Calculated properties

r2SCAN + harmonic transition-state theory predicts that Br migration by the interstitial mechanism in Ni2Al3 (P-3m1) (at rest Br takes a site of Ni and pushes that atom out, in the fastest direction, within the (001) plane) (remark: not checked against measurements; the lowest interstitial has a host atom off its site, which may take a high barrier to reach; one saddle of the network is mostly a move of host atoms, with an assumed prefactor; most of the impurity would be trapped at vacancies, so a measured diffusivity would be lower; reaching this path from the most stable site may cost more) has a base-10 logarithm of the diffusivity D (m²/s) at 100 °C of -21.1, a base-10 logarithm of the diffusivity D (m²/s) at 400 °C of -14.9, a base-10 logarithm of the diffusivity D (m²/s) at 800 °C of -12.1, an effective activation energy of diffusivity, −kB d(ln D)/d(1/T), at 400 °C of 1.03 eV and a log10 of the diffusion pre-exponential factor D0 (m²/s) at 400 °C of -7.2.

r2SCAN + harmonic transition-state theory predicts that interstitial F diffusion in tungsten disilicide (I4/mmm, #139) (fast-diffusion direction, parallel to the (001) plane) (remark: not checked against measurements; most of the impurity would be trapped at vacancies, so a measured diffusivity would be lower) has a base-10 logarithm of the diffusivity D (m²/s) at 100 °C of -12.3, a base-10 logarithm of the diffusivity D (m²/s) at 400 °C of -9.8, a base-10 logarithm of the diffusivity D (m²/s) at 800 °C of -8.7, an effective activation energy of diffusivity, −kB d(ln D)/d(1/T), at 400 °C of 0.41 eV and a log10 of the diffusion pre-exponential factor D0 (m²/s) at 400 °C of -6.8.

PBEsol + harmonic transition-state theory on rescaled r2SCAN geometries and vibrations predicts that P migration by the interstitial mechanism in Ni2Si (Pnma) (at rest P takes a site of Si and pushes that atom out, in the fastest direction, along [010]) (remark: not checked against measurements; the lowest interstitial has a host atom off its site, which may take a high barrier to reach; in the undisturbed crystal it would dissolve less, bind to vacancies more strongly and perhaps move faster; the small cell strains the saddle, raising its energy; most of the impurity would be trapped at vacancies, so a measured diffusivity would be lower; reaching this path from the most stable site may cost more) has a base-10 logarithm of the diffusivity D (m²/s) at 100 °C of -18.3, a base-10 logarithm of the diffusivity D (m²/s) at 400 °C of -12.9, a base-10 logarithm of the diffusivity D (m²/s) at 800 °C of -10.3, an effective activation energy of diffusivity, −kB d(ln D)/d(1/T), at 400 °C of 0.92 eV and a log10 of the diffusion pre-exponential factor D0 (m²/s) at 400 °C of -6.0.

RPBE + harmonic transition-state theory on rescaled r2SCAN geometries and vibrations gives an excess hydrogen atom in a-W64B20N16 (average over simulation cells, without tunneling correction) (remark: not checked against measurements; for H in metallic glasses such barriers are mostly above the measured ones; a learned potential made the glass; may be off by several orders of magnitude) a lg(D/(m²·s⁻¹)) at 25 °C of -21.0, a lg(D/(m²·s⁻¹)) at 100 °C of -18.1 and a lg(D/(m²·s⁻¹)) at 400 °C of -12.9.

PBEsol + harmonic transition-state theory on rescaled r2SCAN geometries and vibrations predicts that H migration by the interstitial mechanism in Ta4N5 (I4/m) (no tunneling, in the slowest direction, nearly isotropic) (remark: not checked against measurements) has a base-10 logarithm of the diffusivity D (m²/s) at 100 °C of -32.3, a base-10 logarithm of the diffusivity D (m²/s) at 400 °C of -20.4, a base-10 logarithm of the diffusivity D (m²/s) at 800 °C of -14.9, an effective activation energy of diffusivity, −kB d(ln D)/d(1/T), at 400 °C of 1.97 eV and a log10 of the diffusion pre-exponential factor D0 (m²/s) at 400 °C of -5.6.

r2SCAN + harmonic transition-state theory predicts that Br migration by the interstitial mechanism in TiSi (Pnma) (at rest Br takes a site of Si and pushes that atom out, in the slowest direction, along [001]) (remark: not checked against measurements; the lowest interstitial has a host atom off its site, which may take a high barrier to reach; in the undisturbed crystal it would dissolve less, bind to vacancies more strongly and perhaps move faster; the small cell strains the interstitial, raising its energy; the small cell strains the saddle, raising its energy; one saddle of the network is mostly a move of host atoms, with an assumed prefactor; most of the impurity would be trapped at vacancies, so a measured diffusivity would be lower; reaching this path from the most stable site may cost more) has a base-10 logarithm of the diffusivity D (m²/s) at 100 °C of -30.8, a base-10 logarithm of the diffusivity D (m²/s) at 400 °C of -20.2, a base-10 logarithm of the diffusivity D (m²/s) at 800 °C of -15.3, an effective activation energy of diffusivity, −kB d(ln D)/d(1/T), at 400 °C of 1.75 eV and a log10 of the diffusion pre-exponential factor D0 (m²/s) at 400 °C of -7.1.

PBEsol + harmonic transition-state theory on rescaled r2SCAN geometries and vibrations gives interstitial H diffusion in titanium tantalum nitride TiTaN2 (I41/amd, #141) (∥ [001], direction of lowest diffusivity, no quantum tunneling) (remark: not checked against measurements; the real crystal is probably full of vacancies, unlike this ideal one; most of the impurity would be trapped at vacancies, so a measured diffusivity would be lower) a base-10 logarithm of the diffusivity D (m²/s) at 100 °C of -16.1, a base-10 logarithm of the diffusivity D (m²/s) at 400 °C of -11.5, a base-10 logarithm of the diffusivity D (m²/s) at 800 °C of -9.4, an effective activation energy of diffusivity, −kB d(ln D)/d(1/T), at 400 °C of 0.76 eV and a log10 of the diffusion pre-exponential factor D0 (m²/s) at 400 °C of -5.8.

RPBE + harmonic transition-state theory on rescaled r2SCAN geometries and vibrations predicts that N migration by the interstitial mechanism in Ti5Si3 (P63/mcm) (in the slowest direction, within the (001) plane) (remark: not checked against measurements) has a base-10 logarithm of the diffusivity D (m²/s) at 100 °C of -60.8, a base-10 logarithm of the diffusivity D (m²/s) at 400 °C of -36.1, a base-10 logarithm of the diffusivity D (m²/s) at 800 °C of -24.7, an effective activation energy of diffusivity, −kB d(ln D)/d(1/T), at 400 °C of 4.10 eV and a log10 of the diffusion pre-exponential factor D0 (m²/s) at 400 °C of -5.4.